DFT results

formula; space group; functional; dense-line contrast of the mask [%]; mask ΔBF between two pitches [nm]
Al4GeTe; P4/nmm; Meep, on r2SCAN; 92.9; 17.3
ReOsAl; I4mm; Meep, on r2SCAN; 93.3; 8.6
Y2Pt3Cu; R-3m; Meep, on r2SCAN; 96.3; 6.4
HfIrSn; P-62m; Meep, on r2SCAN; 94.1; 6.5
HfIr6InB; P4/mmm; Meep, on r2SCAN; 95.8; 6.0
PrOs2; Fd-3m; Meep, on r2SCAN; 92.6; 8.9
La9BiP6S2; P2/m; Meep, on r2SCAN; 96.6; 5.8
La7BiP3S3; R3; Meep, on r2SCAN; 97.1; 5.9
Co4PtGa5; P4/mmm; Meep, on r2SCAN; 95.3; 5.4
Al5Se8; F-43m; Meep, on r2SCAN+rVV10; 96.8; 5.1
Ta8InSn; R-3m; Meep, on r2SCAN; 92.0; 9.4
NbIr2B2; R3m; Meep, on r2SCAN; 93.4; 7.7
RhPdIn2; Fm-3m; Meep, on r2SCAN+rVV10; 96.8; 5.8
TaAlB4; P6/mmm; Meep, on r2SCAN+rVV10; 98.5; 6.1
YRu2Ge2; I4/mmm; Meep, on r2SCAN; 97.8; 5.8
Ru2TiSb; I4/mmm; Meep, on r2SCAN+rVV10; 95.5; 6.5
Ir3GeTe; P4/nmm; Meep, on r2SCAN; 95.6; 6.5
CaWB4; Pbam; Meep, on r2SCAN; 97.8; 5.4
HfRu2Ir2Ga3; R3m; Meep, on r2SCAN+rVV10; 96.1; 5.4
TaWB2; Pmc2_1; Meep, on r2SCAN; 96.2; 5.6
WOs2Al3Ge2; P4/mmm; Meep, on r2SCAN; 94.9; 5.0
Mn4BeB3; Imm2; Meep, on r2SCAN; 96.3; 6.2
SrThOs2Ir2B4; F222; Meep, on r2SCAN; 97.6; 5.6
Hf5AuBi2; Cmcm; Meep, on r2SCAN; 93.2; 6.8